formula & space group & system & functional & remark & result \\
\hline
α-cristobalite SiO2(101) with 4.9 single silanols per nm² & - & reaction O-Hf(MeCp)2(OMe)* + H2O → O-Hf(MeCp)(OH)(OMe)* + MeCpH (co-reactant's ligand exchange; following O-H* + Hf(MeCp)2Me(OMe) → O-Hf(MeCp)2(OMe)* + CH4; the grafted Hf is bonded to one O of the surface), 1.63 nm² cell & RPBE//r²SCAN+rVV10 & r2SCAN+rVV10 missed its lab check on barriers; a higher saddle may lie on the way & activation barrier from the adsorbed state 1.08 eV; apparent barrier referenced to separated reactants 0.71 eV; reverse activation barrier measured from the adsorbed final state 1.27 eV; overall reaction barrier, maximum energy rise from any state to a subsequent state, including product desorption 1.15 eV \\
CW$_{2}$ & P$\bar{3}$1m & copper diffusion via vacancies, on the W sublattice, in a pair with one W vacancy & PBEsol on r²SCAN geometries & not checked against measurements; activation energies built on it missed their lab check & energy barrier for migration parallel to [001] 2.78 eV; upper limit on the migration energy for diffusion in all three dimensions 3.06 eV; peak energy of the highest impurity–vacancy exchange step, measured from the most strongly bound impurity–vacancy pair 2.70 eV \\
gas-phase electron-impact dissociative ionization TiF$_{3}$(NH$_{2}$) + e⁻ → NH$_{2}$⁺ + TiF$_{3}$ + 2e⁻ & - & - & r²SCAN-D4//ωB97X-D3(BJ) & not checked against measurements & thermodynamic threshold energy at 0 K 14.74 eV \\
AlCo & Pm$\bar{3}$m & migration of the oxygen interstitial & r²SCAN+rVV10 on rescaled r²SCAN geometries & not checked against measurements; run without spin, though r2SCAN would give the crystal moments; the barrier differs much at the rougher settings that chose the path & migration energy for three-dimensional diffusion excluding zero-point energy 0.46 eV; 3D diffusion barrier with r2SCAN zero-point correction 0.46 eV \\
orthorhombic antipolar HfO$_{2}$ (space group No. 61, Pbca) containing scandium on 6.25% of its cation sites and charge-balancing oxygen vacancies on 1.56% of its O sites & - & 0 GPa, Hf$_{30}$Sc$_{2}$O$_{63}$ quasirandom supercell, single configuration & r²SCAN+rVV10 & - & mean q$_{B}$(Sc) 2.11 e; mean q$_{B}$(Hf) 2.73 e; mean q$_{B}$(O) -1.37 e \\
a single Rh adatom at an A step (with a square microfacet) of Rh(111) & - & - & transition-state theory on RPBE with PBEsol's prefactor & the same calculation in r2SCAN+rVV10 missed its lab check on barriers; only a scale, as the barrier is under 3 kT & terrace hopping rate per path at 400 °C 1.7e+11 s⁻¹ \\
isolated slab with 3 metal-atom layers built from bulk antipolar Pbca ZrO$_{2}$ in the (210) orientation & - & Miller indices referred to a 10.1 × 5.3 × 5.1 Å cell, clean surface & r²SCAN+rVV10 & this method missed its lab check; it may have no barrier to the lower form; only metastable & cation layer 1–2 spacing change vs. bulk (layer 1 on the higher-E$_{vac}$ side) 6.3 %; cation layer 2–3 spacing change vs. bulk (layer 1 on the higher-E$_{vac}$ side) -16.2 % \\
Ag at the Σ7 (321)[-111] symmetric tilt grain boundary in fcc Cu & - & one solute atom per 0.96 nm² & RPBE & only its sign in r2SCAN was checked against measurements & Δ(2γ_int) per solute atom in the Rice-Wang model, solute in the as-cleaved position (negative = embrittling) -0.03 eV \\
clean (110) facet of W & - & MoF6 adsorbed on a full inhibitor layer of pyridine (bound by pyridine → C5H4N* + ½ H2; 4.7 per nm²), less one molecule per cell,, supercell area 1.48 nm², p$_{gas}$ = 10 Pa & transition-state theory on r²SCAN+rVV10 & not checked against measurements; it binds more strongly between the inhibitors; the adsorbed precursor is ionized, so this holds only at about one per cell; with estimated vibrations & log₁₀ of the equilibrium fractional surface coverage of the undissociated molecule at 400 °C, reactions excluded 0.0 \\
N$_{5}$Ta$_{4}$ & I4/m & aluminum incorporated on the nitrogen sublattice (Al$_{\mathrm{N}}$), lowest of the nonequivalent sites, elemental-reference or zero-vacancy-energy bounds for the rich limits, equilibrium with other compounds disregarded & RPBE on r²SCAN geometries & not checked against measurements & heat of solution of bulk aluminum at the Ta-rich limit 1.00 eV; heat of solution of bulk aluminum at the N-rich limit 2.41 eV \\
gas-phase dissociative ionization e⁻ + BH2(NEtMe) → BH2 + NEtMe⁺ (rearranged) + 2 e⁻ & - & - & r²SCAN-D4//ωB97X-D3(BJ) & not checked against measurements & thermodynamic threshold energy at 0 K 10.64 eV \\
wurtzite ZnO & P63mc & Bi on Zn's site, with the pure elements as reservoirs & HSE06 hybrid DFT & not checked against measurements & defect formation energy at mid-gap 1.77 eV; favored charge state for the Fermi level at the gap center 1 e; E$_{f}$(q = +1, E$_{F}$ = E$_{VBM}$) 0.50 eV \\
Al & Fm$\bar{3}$m & He interstitial at the 60° 1/2⟨110⟩ dislocation, b = 1/2⟨110⟩, ξ ∥ ⟨110⟩, (111) glide plane, defect repeated periodically every 8.5 Å along the line & r²SCAN on PBEsol geometries & this method missed its lab check & binding energy to the dislocation (positive = attractive) 1.36 eV \\
HfZrO4 & Pc & vacancy of Zr, polar orthorhombic phase, Hf and Zr in alternate (001) planes, charge -1, spin 1/2, about C1 symmetry, nucleus: Zr with 7 O at 2.09 to 2.32 Å, 2.98 Å from the atom with the most spin & HSE06 hybrid DFT & the state is in doubt; the isotropic part is numerically unsure by about 3 MHz; the isotropic part lacks core polarization & ⁹¹Zr Fermi contact term A$_{iso}$ -18.9 MHz \\
AsTa & I4$_{1}$md & freestanding nanowire (growth direction [110], diameter 0.6 nm), wire stoichiometry Ta$_{4}$As$_{4}$, 8 atoms in the 1D unit cell, temperature 300 K, axial current flow & r2SCAN meta-GGA & not checked against measurements; partly reconstructed from the ideal cut & ballistic conductance G$_{b}$ 3.00 G₀; ballistic electrical conductance divided by cross-section area 0.814 ×10¹⁵ S/m²; conductance per unit cross section relative to bulk in the ballistic limit 18.6; CRTA conductivity divided by the bulk value at identical τ 32.8 \\
bare NiSi(010) slab cut from the Pnma cell with b as its shortest edge & - & full inhibitor layer of aniline (bound by aniline → C6H6N* + H*), 1.13 nm² periodic slab, molecular surface concentration 2.7 nm⁻² & r²SCAN+rVV10 & this method missed its lab check on layers' densities and losses; the slab has a lower form & mean per-molecule reaction energy (ΔE) -1.82 eV; ΔE for re-adding the most weakly bound molecule to the layer -1.47 eV \\